First-principles data

## SiO2(101) (α-cristobalite, single SiOH: 4.9 nm⁻²), surface Si atom (bonded to 3 O, and to F of the adsorbate; 1.8 Å below the adsorbate-free surface's top heavy atom) beside reacted ClF3 (split into ClF2HO (with OH from the slab, with no bond to the surface) and F (on Si)), θ = 0.61 nm⁻²
r²SCAN ΔSCF on r²SCAN+rVV10 geometries results
remark: its lab check passed, but had no case like this; other products may be lower
Si 2p3/2 binding energy (referenced to the vacuum level of the adsorbate-free surface, calibrated to one measured line): 109.11 eV
Si 2p3/2 binding energy shift relative to the substrate peak: 0.46 eV
initial-state contribution to the Si 2p3/2 core-level shift relative to the substrate peak: 0.27 eV
final-state component of the Si 2p3/2 CLS (referenced to the substrate line): 0.19 eV

## gaseous Mo(PhEt)2⁺, doublet, cation of: bis(ethylbenzene)molybdenum
ωB97X-D3(BJ) results
distance from the Mo centre to the nearest ligand C atom: 2.263 angstrom
center-to-ligand d_max(Mo–C): 2.277 angstrom
PhEt-Mo-PhEt angle: 179 degrees

## gas-phase electron-impact dissociative ionization SnF2Cl + e⁻ → F⁺ + SnFCl + 2e⁻
CCSD(T)//ωB97X-D3(BJ) results
remark: not checked against measurements
thermochemical onset at 0 K: 20.06 eV

## GaSb (space group F-43m), intrinsic stacking fault (ISF) on (111), n = 2×10²⁰ cm⁻³
r²SCAN results
remark: not checked against measurements
planar fault energy: 49.4 mJ/m²

## elementary step Ti(NH)* → Ti* + NH* on the N/Ti-terminated TiN(100) slab
rev-vdW-DF2 results
remark: this method puts whole depositions too far uphill
ΔrE for separately adsorbed species: 2.05 eV

## gaseous BH2(NHMe2), name: (dimethylamine)dihydridoboron
ωB97M-V//ωB97X-D3(BJ) results
remark: not checked against measurements
adiabatic ionization energy: 5.18 eV

## single interstitial Al atom in a-Ta2N, starting positions at the largest voids, after relaxation, mean over sites
RPBE on r²SCAN geometries results
remark: the same calculation in r2SCAN missed its lab check; a learned potential made the glass; a lower path may be missing; other atoms move most in some hops; the glass settled further at some sites; single hops understate the barrier to diffusion
smallest single-jump activation barrier: 1.80 eV
E_sol at the saddle point of the easiest hop, referenced to bulk Al: 1.90 eV

## the aqueous equilibrium [Cu(H2O)6]²⁺ + C7H3NO4²⁻ ⇌ [Cu(C7H3NO4)(H2O)2] + 4 H2O, ligand, in any protonation state: dipicolinate
LC-ωPBE-D3(BJ)/SMD//B3LYP-D4 with no outer waters results
remark: the same calculation in ωB97M-V/SMD missed its lab check; the method's mean absolute error on like measurements is 8.8 log units
binding constant expressed as log10 K at 25 °C: 29.1

## L12 YPt3 (space group Pm-3m), r2SCAN lattice parameters and atomic positions
HSE results
ballistic-limit conductance per cross-sectional area, current crossing the (001) plane: 0.607 ×10¹⁵ S/m²
ballistic-limit conductance per cross-sectional area, current crossing the (110) plane: 0.644 ×10¹⁵ S/m²
ballistic-limit conductance per cross-sectional area, current crossing the (111) plane: 0.673 ×10¹⁵ S/m²

## isolated Ru adatom at the A step of stepped Co(0001) (square microfacet)
transition-state theory on r²SCAN+rVV10 with RPBE's prefactor results
remark: this method missed its lab check on barriers; only a scale, as the barrier is under 3 kT
step-edge diffusion hop rate per path along the lower side of the step at 400 °C: 1.6e+11 s⁻¹

## otherwise H-terminated Si(001)-2×1, band of the scissor of SiH2 bonded to Cl and Ge (one mode per cell) at the reacting site after the step SiH2Cl2(g) → SiH2Cl* + Cl* (at neighbouring atoms of two dimers in one row (bare Ge and bare Ge)), 2.4 nm² supercell
r²SCAN+rVV10 results
remark: not checked against measurements; this method's intensities are noisy on Si and Ge, and weak ones by twofold or more; the product may have lower forms
out-of-plane IR intensity per cell: 4.9 km/mol

## freestanding (101)-oriented monoclinic ZrO2 (P21/c) thin film with a thickness of 8 cation layers, bare surfaces
HSE06 on r²SCAN+rVV10 geometries results
remark: not checked against measurements; the k-mesh can miss a band edge
ionization energy averaged over both surfaces: 6.97 eV
EA (average of both surfaces): 1.50 eV
calculated energy gap (counting any surface states): 5.47 eV

## amorphous Ga-Zn oxide (Ga:Zn = 2:1), Ga atom (neighbours O at 1.81, 1.84, 1.89, 2.01 and 2.34 Å; nearest metal Zn at 2.86 Å; 4.71 Å from the defect) at an O vacancy (charge +1; the missing O was bonded to 2 Ga and 1 Zn; nearest metals Ga at 1.4 Å, Ga at 1.8 Å, Zn at 2.6 Å, Ga at 3.5 Å and Zn at 3.6 Å)
r²SCAN results
remark: not checked against measurements; a learned potential made the glass; this method's Ga and In couplings were 30 to 70% too small in two measured radicals; the isotropic part lacks core polarization; this form is never the stable one in HSE06
⁶⁹Ga Fermi-contact hyperfine constant: 67.4 MHz
smallest-magnitude principal component of the ⁶⁹Ga HFC tensor: 64.0 MHz
principal ⁶⁹Ga hyperfine coupling constant of intermediate magnitude: 64.1 MHz
⁶⁹Ga hyperfine coupling Azz (largest-magnitude principal value): 74.2 MHz

## gaseous MoO(OEt)⁺, triplet, cation of: ethoxooxomolybdenum
ωB97X-D3(BJ) results
distance from the Mo centre to the nearest ligand O atom: 1.631 angstrom
center-to-ligand d_max(Mo–O): 1.815 angstrom
∠O–Mo–O: 130 degrees

## ZnO, Au replacing Zn, charge 0, spin 1/2, about Cs symmetry, nucleus: O with 3 Zn at 1.92 Å, 2.53 Å from the atom with the most spin
PBEsol on HSE06 geometries results
isotropic ¹⁷O HFCC: -11.5 MHz
anisotropic ¹⁷O hyperfine coupling constant b (A∥ = a + 2b): -5.88 MHz
e²qQ/h for ¹⁷O: 1.41 MHz
net unpaired spin inside the atomic Voronoi polyhedron: 0.037 electrons

## an α-In2Se3-type monolayer of In2Se3, relaxed from a polar start, fourfold metal below and sixfold above
LDA results
remark: not checked against measurements; another form is lower than the polar one
Ev vs. top-surface vacuum level: -6.485 eV
E_CBM − E_vac (top side): -5.734 eV

## gaseous SiCl2(OEt)⁺, singlet, cation of: dichloro(ethoxo)silicon
ωB97X-D3(BJ) results
r(Si-Cl) (center to ligand): 1.945 angstrom
Si-O internuclear distance: 1.550 angstrom
∠Cl–Si–Cl: 119 degrees
Cl-Si-O bond angle (min.): 118 degrees
largest chlorine–silicon–oxygen bond angle: 122 degrees

## reaction Cu(P(CH3)3)(acac)* + O* → Cu(CH3C(O)CHC(CH2)O)(P(CH3)3)* + OH* on Cu(111), acac: acetylacetonate
r²SCAN+rVV10//rev-vdW-DF2 results
remark: this method puts whole depositions too far uphill
ΔrE for separately adsorbed species: -0.44 eV

## dissociation step MoO(HCl)(NH)Cl3(ad) → MoO(NH)Cl3(ad) + HCl(ad) on β-Mo2N(001) with mixed Mo/N termination
RPBE//rev-vdW-DF2 results
remark: no saddle, as the path falls straight to the products; the top lies below the separated reactants or products
forward barrier on the proposed reaction coordinate, measured from the adsorbed reactant: -0.10 eV

## gaseous SiH3F, 10 Pa in a N2 background of 100 Pa
unimolecular rate theory on ωB97M-V//PBE0-D3(BJ) results
remark: this method missed its lab check on main-group rates
base-10 logarithm of the total one-step unimolecular dissociation rate in s⁻¹ at 100 °C: -25.8
base-10 logarithm of the total one-step unimolecular dissociation rate in s⁻¹ at 200 °C: -17.7
base-10 logarithm of the total one-step unimolecular dissociation rate in s⁻¹ at 300 °C: -12.5
base-10 logarithm of the total one-step unimolecular dissociation rate in s⁻¹ at 400 °C: -8.8
onset temperature of one-step unimolecular decomposition, criterion k_tot = 0.01 s⁻¹: 745 °C

## sinoite (Si2N2O), vacancy on the Si sublattice, overall spin moment 1 μB when the defect charge is +1, 0 μB when it is 0
DD-r²SCAN results
remark: such values missed their lab check
vertical photoluminescence energy for electron capture at charge +1: 4.67 eV
vertical absorption energy for exciting an electron from the defect at charge 0 to the conduction band: 6.98 eV
photon energy of vertical emission on hole capture at charge 0, if radiative: 1.06 eV
vertical valence-band-to-defect transition energy, initial charge +1: 3.38 eV

## AlN(0001) with OH on three of every four top Al atoms and H2O on the fourth, with adsorbed HF, associative (non-dissociative) adsorption at 1.00 nm⁻²
r²SCAN+rVV10 results
remark: the slab has an unscreened polarization field; the surface is metastable, as it has a lower form; at best metastable, as a reacted form is lower in r2SCAN+rVV10
E_def,surf: 0.36 eV
distortion energy of the adsorbate, E_dist,ads: 0.46 eV
interaction energy of the deformed adsorbate and surface: -1.76 eV
non-local dispersion part of the adsorption energy: -0.08 eV
ΔE_ZPE on adsorption: 0.05 eV
highest harmonic wavenumber of the adsorbate: 1729 1/cm

## Na on free-standing 1L h-BN with an H-passivated single-ring hexavacancy, one H on each of its 6 edge atoms
HSE06+rVV10 on r²SCAN+rVV10 geometries results
remark: the same calculation in r2SCAN+rVV10 missed its lab check
binding energy at the most stable site, relative to the free atom (positive = bound): 0.15 eV
transition-state energy for penetration relative to the free atom: 1.18 eV
energy at the most stable site relative to an adatom on the pristine sheet: -0.01 eV
energy relative to an adatom on the pristine sheet at the transition state for passing through: 1.32 eV

## clean TiSi2(001) with the C54 structure, reaction hexyne → C6H9* + H* (by C-H scission; hexyne = 3-hexyne), 1.57 nm² surface unit cell, gas-phase pressure of 10 Pa
transition-state theory on r²SCAN+rVV10 results
remark: this method missed its lab check on sticking probabilities; the adsorbed molecule has a nearly broken bond; the slab has a lower form
activation energy for reaction out of the adsorbed state from the Arrhenius equation at 250 °C: 0.57 eV
log10 of the first-order pre-exponential factor for reaction of the adsorbed species in s⁻¹ at 250 °C: 13.0
base-10 logarithm of the unimolecular rate constant from the adsorbed state in s⁻¹ at 250 °C: 7.5